First-principles data

Within PBE, Ni2CN (P4/mmm, no. 123) is found to have a N(E) within ~0.2 eV of EF of 0.787 states/eV per atom, a ⟨vF⟩ of 3.414 10⁵ m/s, a polycrystalline shear modulus in the Voigt-Reuss-Hill approximation of 62.27 GPa, a VRH Young's modulus of 172.5 GPa, a c11 of 351.9 GPa and a c12 of 225.7 GPa. Within PBEsol, MoTi (Cmmm, no. 65) (applied [100]–[010] shear of +2.25%) is found to have a N(E) within ~0.2 eV of EF of 1.144 states/eV per atom, a ⟨vF⟩ of 4.624 10⁵ m/s, a strain energy Es of 1.212 meV atom⁻¹ and a σ_shear of 1.146 GPa. Within PBE, Fe2CdSiO6 (P-3m1, no. 164) is found to have a N(E) within ~0.2 eV of EF of 0.439 states/eV per atom, a spin polarization near the Fermi level of -48.70 % and a maximum spin magnetic moment on a single atom of 2.982 μB. Within rev-vdW-DF2, PbGeSe3 (R3m, no. 160) (with the lattice vectors of PbSiSe3) is found to have a N(E) within ~0.2 eV of EF of 0.319 states/eV per atom. Within PBE, FePtPdNi (Pmmm) (+2.4% biaxial strain in the (100) plane) is found to have a N(E) within ~0.2 eV of EF of 0.801 states/eV per atom, a spin polarization near the Fermi level of -61.55 % and a maximum spin magnetic moment on a single atom of 3.257 μB. W2N (P-31m, no. 162) (biaxial ε∥ = -2%, (0001) plane) was studied in r2SCAN, where its N(E) within ~0.2 eV of EF equals 0.663 states/eV per atom. When Pd (Fm-3m) is measured, the shear modulus is 48.1 GPa (293 K), the Young's modulus is 124 GPa (fcc), the C11 is 227 GPa (fcc, 300 K) and the C12 is 173 GPa (fcc). Within PBE, Pd is found to have a N(E) within ~0.2 eV of EF of 2.256 states/eV per atom, a ⟨vF⟩ of 2.737 10⁵ m/s, a polycrystalline shear modulus in the Voigt-Reuss-Hill approximation of 44.32 GPa, a VRH Young's modulus of 122.4 GPa, a c11 of 204.5 GPa and a c12 of 154.9 GPa. Within PBEsol, ordered Al0.5In1.5NAs (Pm, no. 6) is found to have a N(E) within ~0.2 eV of EF of 0.123 states/eV per atom. Within LDA, Ti3NbC4 (P-43m) (-2% uniaxial strain along [110]) is found to have a N(E) within ~0.2 eV of EF of 0.407 states/eV per atom, a strain energy Es of 2.480 meV atom⁻¹ and a longitudinal stress in uniaxial tension (+) or compression (−) of -3.275 GPa. Within LDA, MoZrCSi (R3m, no. 160) is found to have a N(E) within ~0.2 eV of EF of 0.367 states/eV per atom and a ⟨vF⟩ of 2.877 10⁵ m/s. rhombohedral FeLaO3 (R-3c, no. 167) (ISPIN = 1) was studied in PBE, where its N(E) within ~0.2 eV of EF equals 1.237 states/eV per atom and its total energy with respect to the ferromagnetically initialised solution equals 514.3 meV per Fe atom. InNiPtMn (F-43m, no. 216) was studied in PBEsol, where its N(E) within ~0.2 eV of EF equals 0.590 states/eV per atom, its ⟨vF⟩ equals 5.407 10⁵ m/s, its spin polarization near the Fermi level equals -28.62 % and its maximum spin magnetic moment on a single atom equals 3.560 μB. Pd2Ni5 (Immm) was studied in PBE, where its N(E) within ~0.2 eV of EF equals 1.632 states/eV per atom, its spin polarization near the Fermi level equals -80.36 % and its maximum spin magnetic moment on a single atom equals 0.794 μB. Within LDA, HfN (P6_3mc, no. 186) is found to have a N(E) within ~0.2 eV of EF of 0.633 states/eV per atom, a ⟨vF⟩ of 4.289 10⁵ m/s and a ΔE relative to the B1 phase of 569.9 meV atom⁻¹. ordered Ta0.2Nb0.8N (P-6m2, no. 187) was studied in MS2, where its N(E) within ~0.2 eV of EF equals 0.074 states/eV per atom. Co4MoTi (F-43m, no. 216) (+0.5% uniaxial strain parallel to [111]) was studied in LDA, where its N(E) within ~0.2 eV of EF equals 1.746 states/eV per atom. Within LDA, rutile VO2 (P42/mnm) (+2% uniaxial strain along [100]) is found to have a N(E) within ~0.2 eV of EF of 0.685 states/eV per atom, a spin polarization near the Fermi level of 41.93 % and a maximum spin magnetic moment on a single atom of 0.814 μB. AlCu2Ni (F-43m, no. 216) (P = 6 GPa) was studied in rVV10, where its N(E) within ~0.2 eV of EF equals 0.404 states/eV per atom and its ⟨vF⟩ equals 8.059 10⁵ m/s. Ti3HfCP3 (R3m) (-4.5% uniaxial strain along [0001]) was studied in PBE, where its N(E) within ~0.2 eV of EF equals 0.516 states/eV per atom, its strain energy Es equals 15.99 meV atom⁻¹ and its longitudinal stress in uniaxial tension (+) or compression (−) equals -7.384 GPa. Within r2SCAN, ordered Ta0.5Nb0.5C (P4/mmm, no. 123) (biaxial ε∥ = +1%, (110) plane) is found to have a N(E) within ~0.2 eV of EF of 0.325 states/eV per atom and a ⟨vF⟩ of 8.957 10⁵ m/s. Within PBE, SnReS2Se2 (P-6m2) is found to have a N(E) within ~0.2 eV of EF of 0.565 states/eV per atom. CrMoSe6 (Fm-3m, no. 225) (with the lattice vectors of MoCrS6) was studied in LDA, where its N(E) within ~0.2 eV of EF equals 0.779 states/eV per atom, its spin polarization near the Fermi level equals 10.87 % and its maximum spin magnetic moment on a single atom equals 1.067 μB. Within r2SCAN, Si5C3Ge2 (I-4m2, no. 119) (+3.6% uniaxial strain parallel to [001]) is found to have a N(E) within ~0.2 eV of EF of 0.216 states/eV per atom. NbN (P63mc) was studied in r2SCAN, where its N(E) within ~0.2 eV of EF equals 0.253 states/eV per atom and its ⟨vF⟩ equals 3.275 10⁵ m/s.